DFT results

Within r²SCAN ΔSCF, an In atom (neighbours O at 2.03, 2.07, 2.11, 2.23 and 2.40 Å; nearest metal Ga at 3.02 Å) in low-density amorphous structure of InGaZnO4 at 4.75 grams per cubic centimetre (melt-quench model no. 1, without defects) (remark: not checked against measurements; a learned potential made the glass) is found to have an In 3d chemical shift in binding energy, referenced to the average of all In sites in the defect-free film of -0.02 eV. Within r²SCAN with HSE06 band edges, C on O's site in MgAl2O4 spinel (Fd-3m) is found to have a 0–0 transition energy for electron capture starting from charge state +1 of 4.09 eV, a relaxation energy E_rel (electron capture, initial charge +1) of 1.30 eV, a mean energy of the phonons coupled to electron capture by a center of charge +1 of 79 meV, a lower-bound Huang-Rhys factor for capture of an electron by the defect with charge +1 of 16.4, a classical nonradiative multiphonon (NMP) barrier for electron capture in charge state +1 of 1.51 eV and an emission bandwidth at 300 K for electron capture by a center of charge +1 of 0.79 eV. Within PBEsol ΔSCF on r²SCAN+rVV10 geometries, a Cl atom (bonded to Si, and to Mg of the surface; Cl-Si 2.13 Å, Cl-surface Mg 2.74 Å) of intact adsorbed Si2Cl6 on clean MgO(100) (0.71 nm⁻² coverage) (remark: not checked against measurements; a bond of the surface opens) is found to have a Cl 2p3/2 core-level shift (CLS) from the line of Cl bound to Si in gas-phase Si2Cl6 of -2.38 eV. Within transition-state theory on r²SCAN+rVV10, the reaction Hf(NEtMe)4 → Hf(NEtMe)3* + NEtMe* (Hf(NEtMe)4 = tetrakis(ethylmethylamido)hafnium) at a full inhibitor layer of bis(dimethylamino)dimethylsilane (bound by SiMe2(NMe2)2 → SiC6H17N2* + ½ H2; 1.9 per nm²) on bare Ru(0001) (1.57 nm² cell, gas at 10 Pa) (remark: not checked against measurements; an unconfirmed saddle; the inhibitors move aside, over an unknown barrier; with estimated vibrations) is found to have a log10(A / s⁻¹) for the reaction from the adsorbed state at 250 °C of 9.7 and a common logarithm of the forward reaction rate coefficient (per second, from the adsorbed state) at 250 °C of -19.5.